First-principles data

TiBrCl3 (P1) | r2SCAN+D3(BJ) | average volume per atom: 25.7 Å³ per atom
CdSn3O4 (Amm2) | DFT-LDA | enthalpy of formation: -1.25 eV atom⁻¹
Mg$_5$ZnS$_6$ (C2/m), neutral magnesium-on-sulfur antisite (next to 6 Mg), cell size N$_{atoms}$ = 24 | DFT (r2SCAN) (remark: doubtful) | calculated max. energy gap near E$_F$: 0.907 eV
InGaAlSb3 (Imm2), (100) surface, 11.1 Å film | DFT (PBE) (remark: doubtful: it includes the strain energy of another functional's geometry) | surface energy per unit area: 0.43 J/m^2